Sr3Ti2ZrO9 (strontium titanium zirconium oxide) [P-3m1, no. 164] by CAM-B3LYP → bulk modulus 186 GPa